Al5P2AsN2 (I-4m2), at 3 GPa by DFT-PBEsol -> minimum optical phonon frequency ω_min at the Γ point (imaginary modes negative) 68.22 cm^-1, orientationally averaged electronic relative permittivity εr,∞ 8.274, static refractive index n(0) averaged over directions 2.877
Zr2Ta (Cmmm, #65) by v2-sregTM -> mean density of states in a window of roughly ±0.2 eV centred on EF 1.798 states/eV per atom
tungsten monocarbide (Cmcm, #63), with the lattice vectors of WB by DFT-PBEsol -> mean distance to the closest neighbouring atom 2.041 Å, average C-site bond length (2 nearest neighbors) 2.124 Å
HgGeSb2 (R-3m) by BEEF-vdW -> formation enthalpy 0.22 eV/atom
PbZnP2 (I-42d, #122), with the lattice vectors of ZnSnP2 by DFT-HSE06 -> theoretical min. direct gap 0.787 eV
SnGe (P3m1, #156) by DFT-HSE06 -> minimum optical phonon frequency ω_min at the Γ point (imaginary modes negative) 38.69 cm^-1
SnAu4Cu (C2/m, #12) by DFT-r2SCAN -> theoretical band-gap energy 0.00 eV
CuAg3 (Pm-3m, #221) by r2SCAN+D3(BJ) -> theoretical band-gap energy 0.00 eV
Cd2MgF6 (P-31m, #162) by DFT-r2SCAN -> ρ_calc 5.107 g/cm³, mean distance to the closest neighbouring atom 2.065 Å, lattice parameter along the a axis 5.530 Å, unit-cell edge length c 4.458 Å, average Cd-site bond length (6 nearest neighbors) 2.236 Å
Ag2Cu3Sr (Imm2, #44) by MS-B86bl -> mean density of states in a window of roughly ±0.4 eV centred on EF 0.397 states/eV per atom, alloy formation enthalpy from the F-43m parent compounds SrAg5 and SrCu5 51.14 meV/atom
B3Al2N3P2 (R3m) by r2SCAN+SOC -> volume per atom 10.5 A^3/atom
ZrMgN2 (Pnma, #62) by DFT-r2SCAN -> ρ_calc 4.488 g/cm³, mean distance to the closest neighbouring atom 2.103 Å, lattice parameter along the a axis 6.426 Å, unit cell dimension b 4.468 Å, unit-cell edge length c 7.399 Å, average Zr-site bond length (5 nearest neighbors) 2.158 Å
RhMoZr2 (P4/mmm, #123) by WC -> mean density of states in a window of roughly ±0.2 eV centred on EF 0.874 states/eV per atom, Fermi velocity averaged over the Fermi surface 3.239 10⁵ m/s
Pb2CaMoO6 (C2/m) by N12 -> compression modulus 104 GPa
TiPtSi (F-43m) by TASK -> theoretical min. direct gap 2.256 eV
AlZn2Au3 (Cmmm, #65) by r2SCAN+SOC -> formation enthalpy -0.26 eV/atom
HgNi2FeN (P4/mmm, #123), with the lattice vectors of FeNi2ZnN by DFT-r2SCAN -> mean distance to the closest neighbouring atom 2.031 Å, average Hg-site bond length (12 nearest neighbors) 2.661 Å
YSeO3F (P21/m), -1.5% uniaxial strain along [100] by SCAN0 -> theoretical min. direct gap 6.547 eV
Sn2Pb2Se2STe (Cm, #8), +3% biaxial strain parallel to (001) by DFT-PBEsol (remark: doubtful: differences from other cells or methods may come from unequal k-meshes, smearings or other settings; without LO-TO splitting) -> highest phonon wavenumber at q = 0 (without LO–TO splitting) 168 cm^-1
K5AgO2S (P4/mmm) by SevenNet-l3i5 (machine-learned potential) -> Hill shear modulus 11.52 GPa, VRH-averaged elastic modulus E 29.87 GPa, elastic tensor component C11 43.93 GPa, elastic tensor component C12 6.85 GPa, elastic tensor component C13 14.49 GPa, elastic tensor component C33 68.24 GPa
Ti3WIn2 (P4/mmm) by DFT-PBEsol -> compression modulus 130 GPa
GaAlMnTi (I4/mmm, #139) by optB88-vdW (remark: doubtful: it includes the strain energy of another functional's geometry) -> formation enthalpy -0.29 eV/atom
ScAuAg (I4mm) by DFT-HSE06 -> minimum optical phonon frequency ω_min at the Γ point (imaginary modes negative) 110.5 cm^-1
SnBa4GeSeS7 (P1, #1) by DFT-HSE06 -> polycrystalline transverse sound velocity 1.776 km s⁻¹, Debye temperature from elastic wave velocities 189.6 K